DFT results

Task: estimate the HSE06 on r2SCAN+rVV10 geometries result for a freestanding (112)-oriented tetragonal Hf₀.₅Zr₀.₅O₂ (P42/nmc) thin film with a thickness of 8 cation layers (clean film at a biaxial strain of -1.5%, Hf planes alternating with Zr planes, indexed to a 3.6 × 3.6 × 5.2 Å bulk cell) (remark: this method missed its lab check; the k-mesh can miss a band edge).
Answer: ionisation energy (from the bulk band edge, face with the higher vacuum level) 7.94 eV and ionisation energy (from the bulk band edge, face with the lower vacuum level) 7.89 eV

Task: estimate the one-shot HSE06 on r2SCAN+rVV10 orbitals and geometries result for a freestanding ZrO₂ membrane with (100) faces and 6 cation layers, derived from the antipolar orthorhombic Pbca polymorph (indexed with a = 10.1 Å, b = 5.3 Å, c = 5.1 Å, (1×2) surface cell, unpassivated) (remark: this method missed its lab check; the k-mesh can miss a band edge).
Answer: ionisation energy (from the bulk band edge, mean of both faces) 8.52 eV